PBE0-D3(BJ)/SMD//B3LYP-D4 run on aqueous cleavage of the Ge-Ge bond of Ge(GeH3)(OH)2-GeH3 (a cluster model of germanium) by HF with acetic acid, extra explicit H2O: 3, etchant: 1 mol/L, preassociated, mechanism: associative (remark: this method missed its lab check; ωB97M-V's barriers for Ge and SiGe are far above those from measured etch rates) finished: largest free energy barrier at 25 °C measured from the reactants or any preceding minimum = 128.6 kJ mol⁻¹, log₁₀(k_TST/s⁻¹) per bond (25 °C, [preassociated etchant] = 1 M) = -9.7
r²SCAN-D4/SMD//B3LYP-D4 run on H₃PO₄-induced splitting of the Si–N bond in a water-solvated silicon nitride cluster (Si(OH)₂F-NHSiH₃), with 3 extra explicit water molecules and 1 M etchant, via an associative route (remark: this method missed its lab check; ωB97M-V's Si-N barriers are far below those from measured etch rates) finished: largest free energy barrier at 25 °C measured from the reactants or any preceding minimum = 26.4 kJ mol⁻¹, per-bond log10 TST rate (rate in s⁻¹) for 1 M etchant at T = 25 °C = 8.2
LC-ωPBE-D3(BJ)/SMD//B3LYP-D4 run on aqueous cleavage of the Hf-N bond of Hf(NH2)3-NHHf(NH2)3 (a cluster model of a nitrogen-rich nitride of Hf) by H3PO4, plus 3 explicit H2O, etchant conc. 1 M, route beginning with attachment of the incoming group to the metal (remark: this method missed its lab check; another path, with a much lower barrier, may be taken instead; the metal has fewer neighbors than in many solids, so may react far more easily than its film; the metal may hold too few waters; ωB97M-V's barriers on metals are below measured ones; forms with a further bridge, which can be much lower, were left out) finished: largest free energy barrier at 25 °C measured from the reactants or any preceding minimum = 81.9 kJ mol⁻¹, per-bond log10 TST rate (rate in s⁻¹) for 1 M etchant at T = 25 °C = -1.5
LC-ωPBE-D3(BJ)/SMD//B3LYP-D4 run on the aqueous cleavage of the Si-F bond of SiH(SiH3)2-F (a cluster model of silicon after a halogen's etch) by acid hydrolysis with H3O⁺, 3 further explicit waters, etchant at 1 mol/L, associative path (remark: this method missed its lab check; probably too high, as the hydronium must stay beside the bond) finished: largest free energy barrier at 25 °C measured from the reactants or any preceding minimum = 85.9 kJ mol⁻¹, per-bond log10 TST rate (rate in s⁻¹) for 1 M etchant at T = 25 °C = -2.3
ωB97M-V/C-PCM//B3LYP-D4 run on Si–Si bond rupture on H₂O attack in aqueous medium (silicon represented by the cluster Si(OH)₃–SiH₃), associative pathway in pure water, 2 extra explicit H2O (remark: this method missed its lab check) finished: largest free energy barrier at 25 °C measured from the reactants or any preceding minimum = 102.8 kJ mol⁻¹, log10 of the Eyring rate constant per bond (s⁻¹) in pure water at 25 °C = -5.2
ωB97M-V/C-PCM//B3LYP-D4 run on Ge–Si bond cleavage in GeH₂(SiH₃)-SiH₃ (a cluster model of SiGe) by aqueous F⁻ in the presence of NH₄⁺, adduct-free direct pathway, 1 M etchant as a preformed complex, 3 added explicit waters (remark: this method missed its lab check; ωB97M-V's barriers for Ge and SiGe are far above those from measured etch rates) finished: largest free energy barrier at 25 °C measured from the reactants or any preceding minimum = 172.3 kJ mol⁻¹, log₁₀(k_TST/s⁻¹) per bond (25 °C, [preassociated etchant] = 1 M) = -17.4
ωB97M-V/C-PCM//B3LYP-D4 run on aqueous cleavage of the Si-Si bond of Si(OH)-Si under the dimer of a nine-atom cage cut from Si(100) and capped with H (a cluster model of silicon) by F⁻, with 3 extra explicit water molecules and 1 M etchant, via an associative route (remark: this method missed its lab check) finished: largest free energy barrier at 25 °C measured from the reactants or any preceding minimum = 41.8 kJ mol⁻¹, per-bond log10 TST rate (rate in s⁻¹) for 1 M etchant at T = 25 °C = 5.5
ωB97M-V/C-PCM//B3LYP-D4 run on cleavage of the Ge–H bond in the germanium cluster model Ge(GeH₃)₂F–H by HF in aqueous solution, 1 M etchant, 3 more waters treated explicitly, direct channel with no intermediate adduct, distinct from the lowest-lying path found (remark: this method missed its lab check; ωB97M-V's barriers for Ge and SiGe are far above those from measured etch rates) finished: largest free energy barrier at 25 °C measured from the reactants or any preceding minimum = 145.5 kJ mol⁻¹
ωB97M-V/SMD//B3LYP-D4 run on the aqueous oxidation of the Si-Ge bond of Si(GeH3)F2-GeH3 (a cluster model of SiGe) by H2O2, 3 further explicit waters, etchant at 1 mol/L, multistep oxidation (remark: this method missed its lab check; ωB97M-V's barriers for Ge and SiGe are far above those from measured etch rates) finished: largest free energy barrier at 25 °C measured from the reactants or any preceding minimum = 76.2 kJ mol⁻¹, per-bond log10 TST rate (rate in s⁻¹) for 1 M etchant at T = 25 °C = -0.6, log k2 (Eyring, per bond, k2 in M⁻¹ s⁻¹, 25 °C, infinite dilution) = -0.6
ωB97M-V/C-PCM//B3LYP-D4 run on aqueous Ga(OH)₂(H₂O)-PH₂ + OH⁻ reaction (Ga–P cleavage, GaP cluster model), no further explicit waters, etchant at 1 mol/L, hydrolysis (remark: this method missed its lab check; the metal has fewer neighbors than in many solids, so may react far more easily than its film; the metal may hold too few waters; with so few waters the separated reactants lie too high, so the etchant seems too reactive; ωB97M-V's barriers on metals are below measured ones) finished: largest free energy barrier at 25 °C measured from the reactants or any preceding minimum = 98.3 kJ mol⁻¹, per-bond log10 TST rate (rate in s⁻¹) for 1 M etchant at T = 25 °C = -4.4
PBE0-D3(BJ)/SMD//B3LYP-D4 run on aqueous cleavage of the Si-O bond of Si(OH)3-OH by two HF, extra explicit H2O: 3, etchant: 1 mol/L, preassociated, mechanism: associative (remark: this method missed its lab check) finished: largest free energy barrier at 25 °C measured from the reactants or any preceding minimum = 58.3 kJ mol⁻¹, log₁₀(k_TST/s⁻¹) per bond (25 °C, [preassociated etchant] = 1 M) = 2.6
r²SCAN-D4/SMD//B3LYP-D4 run on aqueous Si(OSiH₃)(OH)F-OSiH₃ + HF₂⁻ reaction (Si–O cleavage, SiO₂ cluster model), with 3 extra explicit water molecules and 1 M etchant, via an associative route (remark: this method missed its lab check) finished: largest free energy barrier at 25 °C measured from the reactants or any preceding minimum = 37.1 kJ mol⁻¹, per-bond log10 TST rate (rate in s⁻¹) for 1 M etchant at T = 25 °C = 6.3
PBE0-D3(BJ)/SMD//B3LYP-D4 run on the aqueous cleavage of the Ge-Ge bond of GeF3-GeH3 (a cluster model of germanium) by water, 3 further explicit waters, in pure water, associative path (remark: this method missed its lab check; ωB97M-V's barriers for Ge and SiGe are far above those from measured etch rates) finished: largest free energy barrier at 25 °C measured from the reactants or any preceding minimum = 186.6 kJ mol⁻¹, log10 of the Eyring rate constant per bond (s⁻¹) in pure water at 25 °C = -19.9
r²SCAN-D4/SMD//B3LYP-D4 run on the aqueous cleavage of the Hf-O bond of Hf(OH)3-OZr(OH)3 (a cluster model of doped or mixed HfO2) by HF with H3O⁺, 3 further explicit waters, etchant at 1 mol/L, its parts already together, an alternative to the lowest path found, a path on which the metal first binds the new group (remark: this method missed its lab check; the metal has fewer neighbors than in many solids, so may react far more easily than its film; the metal may hold too few waters; ωB97M-V's barriers on metals are below measured ones; forms with a further bridge, which can be much lower, were left out) finished: largest free energy barrier at 25 °C measured from the reactants or any preceding minimum = 70.8 kJ mol⁻¹
LC-ωPBE-D3(BJ)/SMD//B3LYP-D4 run on the aqueous oxidation of the Ge-Ge bond of GeH2(OH)-GeH3 (a cluster model of germanium) by HO2⁻, 3 further explicit waters, etchant at 1 mol/L, an alternative to the lowest path found, multistep oxidation (remark: this method missed its lab check; rough, as a constrained structure stands in for a saddle; ωB97M-V's barriers for Ge and SiGe are far above those from measured etch rates) finished: largest free energy barrier at 25 °C measured from the reactants or any preceding minimum = 122.0 kJ mol⁻¹
r²SCAN-D4/SMD//B3LYP-D4 run on aqueous Ga(OH)₂(H₂O)-PH₂ + HF₂⁻ reaction (Ga–P cleavage, GaP cluster model), plus 3 explicit H2O, etchant conc. 1 M, route beginning with attachment of the incoming group to the metal (remark: this method missed its lab check; the metal has fewer neighbors than in many solids, so may react far more easily than its film; the metal may hold too few waters; ωB97M-V's barriers on metals are below measured ones) finished: Gibbs free energy barrier at 25 °C (largest rise from the reactants or any preceding minimum, including off-path minima) = 64.7 kJ mol⁻¹, per-bond log10 TST rate (rate in s⁻¹) for 1 M etchant at T = 25 °C = 1.5
LC-ωPBE-D3(BJ)/SMD//B3LYP-D4 run on Si-Sn bond oxidation in an aqueous medium with HO₂⁻ as the oxidant (SiGeSn represented by a SiF₃-SnH₃ cluster), 3 further explicit waters, etchant at 1 mol/L, a second alternative to the lowest path found, multistep oxidation (remark: this method missed its lab check; rough, as a constrained structure stands in for a saddle) finished: largest free energy barrier at 25 °C measured from the reactants or any preceding minimum = 62.6 kJ mol⁻¹
r²SCAN-D4/SMD//B3LYP-D4 run on the aqueous cleavage of the Ge-H bond of Ge(GeH3)2(OH)-H (a cluster model of germanium) by HF, 3 further explicit waters, etchant at 1 mol/L, direct path with no adduct (remark: this method missed its lab check; ωB97M-V's barriers for Ge and SiGe are far above those from measured etch rates) finished: largest free energy barrier at 25 °C measured from the reactants or any preceding minimum = 102.8 kJ mol⁻¹, per-bond log10 TST rate (rate in s⁻¹) for 1 M etchant at T = 25 °C = -5.2
LC-ωPBE-D3(BJ)/SMD//B3LYP-D4 run on aqueous Si(CH₃)₃-NHSiH₃ + F⁻ reaction (Si–N cleavage, SiCN cluster model), 3 more waters included explicitly, 1 mol dm⁻³ etchant, proceeds directly with no adduct (remark: this method missed its lab check; ωB97M-V's Si-N barriers are far below those from measured etch rates) finished: largest free energy barrier at 25 °C measured from the reactants or any preceding minimum = 110.2 kJ mol⁻¹, per-bond log10 TST rate (rate in s⁻¹) for 1 M etchant at T = 25 °C = -6.5
ωB97M-V/C-PCM//B3LYP-D4 run on the aqueous cleavage of the Si-N bond of Si(OH)3-N(SiH3)2 (a cluster model of silicon nitride) by H2F3⁻, 3 further explicit waters, etchant at 1 mol/L, associative path (remark: this method missed its lab check; ωB97M-V's Si-N barriers are far below those from measured etch rates) finished: largest free energy barrier at 25 °C measured from the reactants or any preceding minimum = 62.0 kJ mol⁻¹, per-bond log10 TST rate (rate in s⁻¹) for 1 M etchant at T = 25 °C = 1.9
ωB97M-V/SMD//B3LYP-D4 run on the aqueous cleavage of the Ga-O bond of Ga(OH)2(H2O)-OGa(OH)2(H2O) (a cluster model of Ga2O3) by H2SO4, 3 further explicit waters, etchant at 1 mol/L, its parts already together, a path on which the metal first binds the new group (remark: this method missed its lab check; the metal has fewer neighbors than in many solids, so may react far more easily than its film; the metal may hold too few waters; ωB97M-V's barriers on metals are below measured ones; forms with a further bridge, which can be much lower, were left out) finished: largest free energy barrier at 25 °C measured from the reactants or any preceding minimum = 56.7 kJ mol⁻¹, log₁₀(k_TST/s⁻¹) per bond (25 °C, [preassociated etchant] = 1 M) = 2.9
LC-ωPBE-D3(BJ)/SMD//B3LYP-D4 run on aqueous oxidation of the Si-Si bond of SiH2(OH)-SiH2BH3⁻ (a cluster model of boron-doped silicon) by peracetic acid, explicit solvation by 3 extra waters, 1 molar etchant, oxidation in more than one elementary step (remark: this method missed its lab check) finished: largest free energy barrier at 25 °C measured from the reactants or any preceding minimum = 112.4 kJ mol⁻¹, per-bond log10 TST rate (rate in s⁻¹) for 1 M etchant at T = 25 °C = -6.9
ωB97M-V/SMD//B3LYP-D4 run on Si–C bond cleavage in Si(OH)₃-CH(SiH₃)₂ (SiC or SiCO cluster model) via acid hydrolysis with H₃O⁺ in water, 1 M etchant, 3 more waters treated explicitly, direct channel with no intermediate adduct, distinct from the lowest-lying path found (remark: this method missed its lab check; probably too high, as the hydronium must stay beside the bond) finished: largest free energy barrier at 25 °C measured from the reactants or any preceding minimum = 178.1 kJ mol⁻¹
LC-ωPBE-D3(BJ)/SMD//B3LYP-D4 run on aqueous Si(OSiH₃)₂(OH)-OH + HF + H₃O⁺ reaction (Si–O cleavage, SiO₂ cluster model), extra explicit H2O: 3, etchant: 1 mol/L, preassociated, mechanism: associative (remark: this method missed its lab check) finished: largest free energy barrier at 25 °C measured from the reactants or any preceding minimum = 76.3 kJ mol⁻¹, log₁₀(k_TST/s⁻¹) per bond (25 °C, [preassociated etchant] = 1 M) = -0.6
ωB97M-V/SMD//B3LYP-D4 run on the aqueous cleavage of the Si-N bond of Si(NH2)(OH)2-NH2 (a cluster model of silicon nitride) by H3PO4, 3 further explicit waters, etchant at 1 mol/L, associative path (remark: this method missed its lab check; ωB97M-V's Si-N barriers are far below those from measured etch rates) finished: largest free energy barrier at 25 °C measured from the reactants or any preceding minimum = 34.5 kJ mol⁻¹, per-bond log10 TST rate (rate in s⁻¹) for 1 M etchant at T = 25 °C = 6.7
PBE0-D3(BJ)/SMD//B3LYP-D4 run on breaking of the silicon-silicon bond in SiH₂(OH)-SiH(SiH₃)₂ (a molecular model of silicon) by the F⁻ ion in water, with 3 extra explicit water molecules and 1 M etchant, via an associative route (remark: this method missed its lab check) finished: largest free energy barrier at 25 °C measured from the reactants or any preceding minimum = 41.8 kJ mol⁻¹, per-bond log10 TST rate (rate in s⁻¹) for 1 M etchant at T = 25 °C = 5.5
ωB97M-V/C-PCM//B3LYP-D4 run on aqueous GeH(SiH₃)F-SiH₃ + F⁻ reaction (Ge–Si cleavage, SiGe cluster model), 1 M etchant, 3 more waters treated explicitly, direct channel with no intermediate adduct, distinct from the lowest-lying path found (remark: this method missed its lab check; rough, as a constrained structure stands in for a saddle; ωB97M-V's barriers for Ge and SiGe are far above those from measured etch rates) finished: largest free energy barrier at 25 °C measured from the reactants or any preceding minimum = 135.7 kJ mol⁻¹
ωB97M-V/SMD//B3LYP-D4 run on the aqueous cleavage of the Si-H bond of SiH(SiH3)2-H (a cluster model of silicon) by water (helped by HF), 3 further explicit waters, etchant at 1 mol/L, associative path (remark: this method missed its lab check) finished: largest free energy barrier at 25 °C measured from the reactants or any preceding minimum = 134.3 kJ mol⁻¹, per-bond log10 TST rate (rate in s⁻¹) for 1 M etchant at T = 25 °C = -10.7, log k2 (Eyring, per bond, k2 in M⁻¹ s⁻¹, 25 °C, infinite dilution) = -10.7
ωB97M-V/SMD//B3LYP-D4 run on aqueous cleavage of the Si-O bond of SiF2-O in the ring SiF2O(SiH2O)3 (a cluster model of SiO2) by HF2⁻, with 3 extra explicit water molecules and 1 M etchant, via an associative route (remark: this method missed its lab check) finished: largest free energy barrier at 25 °C measured from the reactants or any preceding minimum = 24.0 kJ mol⁻¹, per-bond log10 TST rate (rate in s⁻¹) for 1 M etchant at T = 25 °C = 8.6
LC-ωPBE-D3(BJ)/SMD//B3LYP-D4 run on In–O bond cleavage in InF₂(H₂O)-OIn(OH)₂(H₂O) (a cluster model of In₂O₃) by HF in aqueous solution, plus 3 explicit H2O, etchant conc. 1 M, route beginning with attachment of the incoming group to the metal (remark: this method missed its lab check; the metal has fewer neighbors than in many solids, so may react far more easily than its film; the metal may hold too few waters; ωB97M-V's barriers on metals are below measured ones; forms with a further bridge, which can be much lower, were left out) finished: largest free energy barrier at 25 °C measured from the reactants or any preceding minimum = 48.1 kJ mol⁻¹, per-bond log10 TST rate (rate in s⁻¹) for 1 M etchant at T = 25 °C = 4.4
LC-ωPBE-D3(BJ)/SMD//B3LYP-D4 run on aqueous oxidation of the Si-Si bond of Si(SiH3)(NH2)(OH)-SiH3 (a cluster model of silicon with nitrogen) by H2O2, explicit solvation by 3 extra waters, 1 molar etchant, oxidation in more than one elementary step (remark: this method missed its lab check) finished: largest free energy barrier at 25 °C measured from the reactants or any preceding minimum = 78.8 kJ mol⁻¹, per-bond log10 TST rate (rate in s⁻¹) for 1 M etchant at T = 25 °C = -1.0
PBE0-D3(BJ)/SMD//B3LYP-D4 run on the aqueous cleavage of the Si-Ge bond of Si(OSiH3)2(GeH3)-GeH3 (a cluster model of SiGe under its native oxide) by F⁻, 3 further explicit waters, etchant at 1 mol/L, associative path (remark: this method missed its lab check; rough, as its top isn't a saddle; ωB97M-V's barriers for Ge and SiGe are far above those from measured etch rates) finished: largest free energy barrier at 25 °C measured from the reactants or any preceding minimum = 51.7 kJ mol⁻¹, per-bond log10 TST rate (rate in s⁻¹) for 1 M etchant at T = 25 °C = 3.7